First-principles data

r2SCAN predicts that cubic Y$_2$Pd$_2$O$_7$ (Fd-3m, cubic) (at 600 K) has a phonon frequency at 50% of cumulative κ$_{lat}$ (grain size 100 nm) of 81 cm-1 and a phonon frequency at 90% of cumulative κ$_{lat}$ (grain size 100 nm) of 267 cm-1.
r2SCAN gives RbPbIO6 (P6322) (at 600 K) a phonon frequency at 50% of cumulative κ$_{lat}$ (grain size 100 nm) of 45 cm-1 and a phonon frequency at 90% of cumulative κ$_{lat}$ (grain size 100 nm) of 170 cm-1.
r2SCAN gives Li2TiF6 (P42/mnm) (at 300 K) a phonon frequency at 50% of cumulative κ$_{lat}$ (grain size 100 nm) of 93 cm-1 and a phonon frequency at 90% of cumulative κ$_{lat}$ (grain size 100 nm) of 291 cm-1.
r2SCAN gives monoclinic CaMgGe$_2$O$_6$ (C2/c, monoclinic) (at 300 K) a phonon frequency at 50% of cumulative κ$_{lat}$ (grain size 100 nm) of 93 cm-1 and a phonon frequency at 90% of cumulative κ$_{lat}$ (grain size 100 nm) of 261 cm-1.
r²SCAN+U gives rhombohedral CaNiPt$_3$O$_8$ (R-3m, rhombohedral) (at 300 K) a phonon frequency at 50% of cumulative κ$_{lat}$ (grain size 100 nm) of 87 cm-1 and a phonon frequency at 90% of cumulative κ$_{lat}$ (grain size 100 nm) of 227 cm-1.
r²SCAN+U predicts that CuNiFeF6 (P42nm) (at 300 K) has a phonon frequency at 50% of cumulative κ$_{lat}$ (grain size 100 nm) of 85 cm-1 and a phonon frequency at 90% of cumulative κ$_{lat}$ (grain size 100 nm) of 209 cm-1.
r2SCAN gives Zn2GeSiP4 (I-4) (at 300 K) a phonon frequency at 50% of cumulative κ$_{lat}$ (grain size 100 nm) of 79 cm-1 and a phonon frequency at 90% of cumulative κ$_{lat}$ (grain size 100 nm) of 158 cm-1.
r²SCAN+rVV10 predicts that BaCl2 (P-62m) (at 300 K) has a phonon frequency at 50% of cumulative κ$_{lat}$ (grain size 100 nm) of 41 cm-1 and a phonon frequency at 90% of cumulative κ$_{lat}$ (grain size 100 nm) of 127 cm-1.
r2SCAN gives omeiite (OsAs$_2$) (Pnnm, orthorhombic) (at 300 K) a phonon frequency at 50% of cumulative κ$_{lat}$ (grain size 100 nm) of 122 cm-1 and a phonon frequency at 90% of cumulative κ$_{lat}$ (grain size 100 nm) of 219 cm-1.
r2SCAN predicts that cubic RhSbSe (P2$_1$3, cubic) (at 300 K) has a phonon frequency at 50% of cumulative κ$_{lat}$ (grain size 100 nm) of 83 cm-1 and a phonon frequency at 90% of cumulative κ$_{lat}$ (grain size 100 nm) of 179 cm-1.
r2SCAN predicts that tetragonal Pt$_4$SeS$_3$ (P-4m2, tetragonal) (at 300 K) has a phonon frequency at 50% of cumulative κ$_{lat}$ (grain size 100 nm) of 80 cm-1 and a phonon frequency at 90% of cumulative κ$_{lat}$ (grain size 100 nm) of 141 cm-1.
r2SCAN predicts that monoclinic RhNbO$_4$ (P2/c, monoclinic) (at 300 K) has a phonon frequency at 50% of cumulative κ$_{lat}$ (grain size 100 nm) of 113 cm-1 and a phonon frequency at 90% of cumulative κ$_{lat}$ (grain size 100 nm) of 273 cm-1.
r2SCAN gives BaLa2Sc2O7 (P42/mnm) (at 300 K) a phonon frequency at 50% of cumulative κ$_{lat}$ (grain size 100 nm) of 60 cm-1 and a phonon frequency at 90% of cumulative κ$_{lat}$ (grain size 100 nm) of 325 cm-1.
r²SCAN+rVV10 predicts that P2S3 (Pmn21) (at 600 K) has a phonon frequency at 50% of cumulative κ$_{lat}$ (grain size 100 nm) of 82 cm-1 and a phonon frequency at 90% of cumulative κ$_{lat}$ (grain size 100 nm) of 211 cm-1.
r2SCAN predicts that tetragonal BaPr$_2$ZnS$_5$ (I4/mcm, tetragonal) (at 300 K) has a phonon frequency at 50% of cumulative κ$_{lat}$ (grain size 100 nm) of 48 cm-1 and a phonon frequency at 90% of cumulative κ$_{lat}$ (grain size 100 nm) of 150 cm-1.
r2SCAN gives pyrite-type iron diselenide (at 300 K) a phonon frequency at 50% of cumulative κ$_{lat}$ (grain size 100 nm) of 128 cm-1 and a phonon frequency at 90% of cumulative κ$_{lat}$ (grain size 100 nm) of 214 cm-1.